DFT results

Crystal; Space group; System; experimental value; Functional; Remark; Specific surface energy [J m⁻²]
tetragonal CaCo₂As₂; I4/mmm; (101)-oriented surface, film 11.2 angstroms in thickness; -; DFT (PBE); -; 1.00
fluorite-type lanthanum dihydride; Fm-3m; (110)-oriented surface, film 9.9 angstroms in thickness; -; WC; -; 1.00
rutile TiO2; P42/mnm; (100) surface, 11.5 Å film; TiO2 (rutile, P42/mnm): mean surface energy = 2.2 J/m² (calorimetry); DFT (r2SCAN); doubtful: it includes the strain energy of another functional's geometry; 1.00
rock-salt HfC; Fm-3m; (001) surface, 4.6 Å film; HfC (phase not stated): mean surface energy = 2.13 J/m² (1723 K, multiphase equilibrium); DFT (PBEsol); doubtful: it includes the strain energy of another functional's geometry; 2.08
orthorhombic ordered ZrSi₀.₅Ge₀.₅; Pmn2₁; (100)-oriented surface, film 7.6 angstroms in thickness; -; DFT (LDA); doubtful: it includes the strain energy of another functional's geometry; 2.00
B11 ZrAg; -; (110)-oriented surface, film 9.7 angstroms in thickness; -; DFT (PBEsol); -; 1.66
tetragonal sodium tetrathiostannate (Na₄SnS₄); P-42₁c; (001)-oriented surface, film 6.9 angstroms in thickness; -; DFT (PBEsol); -; 0.39
hexagonal zirconium nitride (ZrN); P6₃/mmc; (10-10)-oriented surface, film 11.0 angstroms in thickness; -; MACE-MPA-0 (machine-learned potential); -; 1.69
YInTeSe; R3m; (11-20) surface, 6.3 Å film; -; MACE-MPA-0 (machine-learned potential); -; 0.56
γ-copper(I) iodide; F-43m; (110)-oriented surface, film 10.5 angstroms in thickness; -; optB86b-vdW+U; doubtful: it includes the strain energy of another functional's geometry; 0.27
tetragonal IrRh₂Sn; I4/mmm; (100)-oriented surface, film 5.9 angstroms in thickness; -; DFT (PBEsol); -; 1.98
face-centered cubic ruthenium; -; (111)-oriented surface, film 4.4 angstroms in thickness; -; SevenNet-0 (machine-learned potential); -; 2.51
tetragonal dizirconium silicide (Zr₂Si); I4/mcm; (101)-oriented surface, film 4.1 angstroms in thickness; -; AM05; doubtful: it includes the strain energy of another functional's geometry; 2.25
orthorhombic ordered TaGa₀.₅Al₀.₅; Pmmm; (110)-oriented surface, film 7.0 angstroms in thickness; -; DFT (PBE); doubtful: it includes the strain energy of another functional's geometry; 1.72
orthorhombic Cd₂MnS₃; Imm2; (010)-oriented surface, film 6.0 angstroms in thickness; -; DFT (PBE); doubtful: it includes the strain energy of another functional's geometry; 0.40
HfTi2N3; Immm; (001) surface, 13.9 Å film; -; DFT (PBE); -; 2.60
trigonal In₂NAs; P3m1; (11-20)-oriented surface, film 7.7 angstroms in thickness; -; DFT (PBEsol); -; 0.29
rhombohedral Na₄TlCl₄Br; R-3m; (11-20)-oriented surface, film 4.1 angstroms in thickness; -; DFT (PBE); doubtful: it includes the strain energy of another functional's geometry; 0.18
orthorhombic tantalum pentoxide (Ta₂O₅); Cmmm; (010)-oriented surface, film 13.0 angstroms in thickness; -; BLYP; doubtful: it includes the strain energy of another functional's geometry; 0.42
trigonal GePb₃C₃Sn; P3m1; (11-20)-oriented surface, film 3.9 angstroms in thickness; -; DFT (PBEsol); -; 0.72
Heusler LiAg₂In; Fm-3m; (110)-oriented surface, film 9.4 angstroms in thickness; -; PET-OMat-S (machine-learned potential); -; 0.64
TiRuO4; I41md; (110) surface, 4.6 Å film; -; MACE-MPA-0 (machine-learned potential); -; 0.91
tetragonal indium bismuthide (InBi); P4/nmm; (100)-oriented surface, film 9.9 angstroms in thickness; -; PW91; doubtful: it includes the strain energy of another functional's geometry; 0.37
NiPtGeSi; Pmn21; (100) surface, 7.1 Å film; -; DFT (r2SCAN); doubtful: it includes the strain energy of another functional's geometry; 1.59
orthorhombic HfTiN; Cmmm; (010)-oriented surface, film 15.0 angstroms in thickness; -; DFT (PBE); doubtful: it includes the strain energy of another functional's geometry; 2.64
trigonal CdSnMoO₆; P312; (11-20)-oriented surface, film 8.0 angstroms in thickness; -; DFT (PBE); -; 0.80
HfTi3N2; Amm2; (010) surface, 10.4 Å film; -; DFT (PBEsol); -; 2.42
antifluorite lithium sulfide; -; (111)-oriented surface, film 9.9 angstroms in thickness; -; revPBE+D3(BJ); doubtful: it includes the strain energy of another functional's geometry; 0.78
orthorhombic ordered Sc₀.₅In₀.₅N; Pmmn; (010)-oriented surface, film 9.2 angstroms in thickness; -; DFT (PBE); -; 0.87
Ga4AlAs5; I-4; (100) surface, 18.0 Å film; -; PET-OMat-S+D3(BJ) (machine-learned potential); -; 1.08
hexagonal ZrSiC₂; P6₃mc; (11-20)-oriented surface, film 8.2 angstroms in thickness; -; DFT (PBEsol); -; 1.21
Zn3O2S; Imm2; (100) surface, 3.5 Å film; -; DFT (PBE); -; 0.38